{"compound": "elementary step NH2* + * → NH* + H* on Ni2Al3(10-11) with Al termination", "method": "rev-vdW-DF2", "d(N–H) at the transition state for the bond being cleaved [angstrom]": 1.53, "modulus of the imaginary harmonic frequency of the transition structure on a rigid slab [1/cm]": 1297, "net Bader charge of the adsorbate at the transition state [e]": -1.93, "ZPE correction to the forward barrier [eV]": -0.24}
{"compound": "the reaction Mo(NH2)(PF3)4* → Mo(NH)(PF3)4* + H* on Mo/N-terminated β-Mo2N(001)", "method": "rev-vdW-DF2", "d(N–H) at the transition state for the bond being cleaved [angstrom]": 1.35, "modulus of the imaginary harmonic frequency of the transition structure on a rigid slab [1/cm]": 1153, "net Bader charge of the adsorbate at the transition state [e]": -1.54, "ZPE correction to the forward barrier [eV]": -0.21}
{"compound": "Hf(NH3)Cl* → Hf(NH2)Cl* + H* on Hf/N-terminated HfN(100)", "method": "rev-vdW-DF2", "remark": "the barrier may be too low, as DFT didn't follow the whole path", "d(N–H) at the transition state for the bond being cleaved [angstrom]": 1.28, "modulus of the imaginary harmonic frequency of the transition structure on a rigid slab [1/cm]": 1160, "net Bader charge of the adsorbate at the transition state [e]": -0.14, "ZPE correction to the forward barrier [eV]": -0.18}